Crystal	Symmetry	System	Functional	Remark	Result	observed
Ca1 H6 Mg2	P4/mmm, #123	on the lattice of SrMg2H6	PBE0	-	calculated smallest direct gap 4.216 eV	-
Bi1 Br6 K1 Mg1	P312, #149	-	r2SCAN0	-	mean atomic volume 35.2 Å³ per atom	-
Ag1 Cd1 Cu1 Sc1	F-43m, #216	on the lattice of ScAgCuIn	r2SCAN	without LO-TO splitting	ω_max(Γ) 211 cm-1	-
Cu1 Sb1 Sr1	P-6m2, #187	-	r2SCAN	-	(ρλ)_ab 61.17 10⁻¹⁶ Ω m²; ρλ product along [001] 89.89 10⁻¹⁶ Ω m²	-
Ge1 Ti1 Zn2	P4/mmm, #123	-	PBEsol	-	near-Fermi-level density of states (DOS, window half-width ≈ 0.2 eV) 0.331 states/eV per atom; Fermi velocity averaged over the Fermi surface 6.052 10⁵ m/s; Hill-averaged shear modulus GH 67.58 GPa; Young's modulus (Voigt–Reuss–Hill average) 170.4 GPa; elastic stiffness c11 215.1 GPa; elastic stiffness c12 83.45 GPa	-
Hf1 N4 Nb2 W1	Pmm2, #25	-	r2SCAN+rVV10	-	near-Fermi-level density of states (DOS, window half-width ≈ 0.2 eV) 0.183 states/eV per atom	-
As1 Ga4 N3	P3m1, #156	-1.5% uniaxial strain along [1-100]	r2SCAN	-	near-Fermi-level density of states (DOS, window half-width ≈ 0.2 eV) 0.095 states/eV per atom; strain energy 1.758 meV atom⁻¹; uniaxial normal stress (compression negative) -2.734 GPa	-
Ge3InGaTe6	R3m	-	r2SCAN+rVV10	-	near-Fermi-level density of states (DOS, window half-width ≈ 0.4 eV) 0.266 states/eV per atom	-
Cd3 Se1 Te4 Zn2	I-4m2, #119	-	LDA	without LO-TO splitting	ω_max(Γ) 214 cm-1	-
Co1 Ni4 Pd1	P2/m, #10	-	PBEsol+SOC	-	magnetization M 0.80 μB per atom	-
CsRbGeF4Br2	I-4m2	-	r2SCAN	-	electron band mass 0.63 m0	-
Cs1 K1 S1	R-3m, #166	on the lattice of CsKSe	r2SCAN	-	lowest ω_opt(Γ) (< 0 if imaginary) 42.44 cm-1; one-third of the trace of the high-frequency dielectric tensor 3.031; zero-frequency electronic refractive index (directional average) 1.741; birefringence n∥ − n⊥ relative to the optic axis -0.025	-
Mo2N (dimolybdenum nitride)	R-3m, #166	at 8 GPa	r2SCAN	-	calculated VBM–CBM gap 0.00 eV	Mo2N (phase not stated) at ambient pressure: band gap = 0 eV (a metal, no gap)
SrIrZn2	R3m	-	PBEsol	-	elastic stiffness c13 22.38 GPa; elastic stiffness c33 95.06 GPa; elastic stiffness c44 14.16 GPa; directionally averaged bare plasma frequency 4.006 eV; unscreened plasma energy in the basal plane 4.522 eV; ωp ∥ c 2.691 eV	-
ordered SrMg0.5Zn0.5	P4/mmm, #123	-	PBEsol+SOC	-	elastic stiffness c13 19.20 GPa; elastic stiffness c33 30.20 GPa; elastic stiffness c44 22.48 GPa; ν_VRH 0.244; polycrystalline P-wave velocity 3.531 km s⁻¹; vt (polycrystal) 2.054 km s⁻¹	-
Bi4 Ca1 Mg5	P-3m1, #164	-	r2SCAN	-	mean atomic volume 28.9 Å³ per atom	-
In1 Sc2 Zn1	P4/mmm, #123	-	HSE06	-	elastic stiffness c13 63.30 GPa; elastic stiffness c33 101.0 GPa; elastic stiffness c44 77.33 GPa; ν_VRH 0.249; polycrystalline P-wave velocity 5.007 km s⁻¹; vt (polycrystal) 2.893 km s⁻¹	-
Sr2Au2Sn	C2/m	-	HSE06	-	near-Fermi-level density of states (DOS, window half-width ≈ 0.4 eV) 0.239 states/eV per atom; highest Gamma-point phonon wavenumber of the calculated cell 135.2 cm-1	-
zinc-blende cadmium monosulfide	-	-0.5% biaxial strain in the (110) plane	DD-PBE0	-	calculated VBM–CBM gap 2.10 eV	unstrained CdS (sphalerite, F-43m): band gap = 2.4 eV
P2 Sb2 Si1 Sn1 Zn2	P1, #1	-	PBEsol	-	polycrystalline P-wave velocity 4.729 km s⁻¹; vt (polycrystal) 2.662 km s⁻¹; Debye temperature derived from elastic moduli 304.4 K	-
Al1 O1 P1 S3	P1, #1	-	PBEsol	-	total (electronic + ionic) dielectric constant 6.9	-
Ag1 Hf1 Nb1 O5	C2/c, #15	on the lattice of AgHfVO5	HSE06	-	calculated VBM–CBM gap 3.71 eV	-
Cs2 Ge1 Te4 Zn1	I-42m, #121	-	HSE06	-	mean atomic volume 38.3 Å³ per atom	-
As1 Fr1 Na2 S4	I-42m, #121	-	r2SCAN+D3(BJ)	-	total (electronic + ionic) dielectric constant 6.6	-
Mg1 Se4 Sn2 Zn1	P-42m, #111	-	r2SCAN	-	D_calc 4.364 g/cm³; mean distance to the closest neighbouring atom 2.605 Å; a-axis length 6.058 Å; unit-cell edge length c 6.667 Å; Sn-site bond length averaged over the 4 nearest neighbours 2.906 Å	-
O8 P1 Sr3 V1	R3m, #160	-	PBEsol	doubtful	electron band mass 5.43 m0	-
CrGaNb2O8	C2/m	-	r2SCAN	doubtful	electron band mass 1.22 m0	-
Be3 Se4 Zn1	P-43m, #215	at 8 GPa	PBEsol	-	lowest ω_opt(Γ) (< 0 if imaginary) 94.26 cm-1; one-third of the trace of the high-frequency dielectric tensor 6.525; directionally averaged lattice thermal conductivity κL at 300 K 34.53 W/(m K); Tr(κL)/3 at 300 K with zero isotopic mass variance 40.09 W/(m K); zero-frequency electronic refractive index (directional average) 2.554; birefringence n∥ − n⊥ relative to the optic axis 0.000	-
Ge8 Pb3 Sn1	Pmm2, #25	at 0.5 GPa	r2SCAN	-	calculated VBM–CBM gap 0.00 eV	-
As1 O8 Sb1 V2	P2, #3	-	r2SCAN	-	lowest ω_opt(Γ) (< 0 if imaginary) -213.2 cm-1	-
Cd2 Hg1 Mg1 S4	I-42m, #121	+0.5% biaxial strain in the (001) plane	PBEsol	doubtful	total (electronic + ionic) dielectric constant 10.7	-
BaPbF6 (barium hexafluoroplumbate(IV))	R-3, #148	+2.25% shear strain between [1-100] and [0001]	r2SCAN	-	mean distance to the closest neighbouring atom 2.168 Å; distance from barium to the closest atom in its first coordination shell 2.797 Å; longest center-to-vertex distance in the Ba coordination polyhedron 2.928 Å	-